TiIrSn (space group F-43m) / r2SCAN / intensity reflection coefficient at 450 nm 52 % / intensity reflection coefficient at 550 nm 58 % / intensity reflection coefficient at 633 nm 56 % / intensity reflection coefficient at 650 nm 55 %
triclinic CuAuZn6 (space group P-1) / r2SCAN / DOS at the Fermi level (SOC included) 0.23 per eV per atom
orthorhombic lithium manganese(III) oxide (LiMnO2) (space group Pmmn) / r2SCAN+U / bulk-to-shear modulus ratio 1.53 / longitudinal sound velocity 7.17 km/s / S-wave velocity V_S 4.24 km/s / Debye sound velocity v_D 4.70 km/s / Debye characteristic temperature 667 K / minimum lattice thermal conductivity κ_min 2.0 W/m-K
triclinic La3SbO7 (space group P-1) / r2SCAN / C11 232 GPa / C12 100 GPa / C13 108 GPa / C22 207 GPa / C23 93.0 GPa / C33 244 GPa
tetragonal K3Ge2I7 (space group I4/mmm) / r2SCAN+rVV10 / formation energy from the elements -0.94 eV atom⁻¹
KLiSrBr4 (space group P21/m) / r2SCAN+rVV10 / ΔE(VB1–VB2) 0.03 eV
Ni3IrGa2 (space group P2/m) / r2SCAN / mean Ni Bader volume 11.1 Å^3 / mean Ir Bader volume 16.6 Å^3 / mean Ga Bader volume 11.4 Å^3
orthorhombic Ba2InSbS5 (space group Cmc2_1) / r2SCAN+rVV10 / hull distance 10 meV/atom / cohesive energy per atom 4.28 eV atom⁻¹ / mass density 4.63 g/cm^3 / DFT+SOC formation energy -1.465 eV atom⁻¹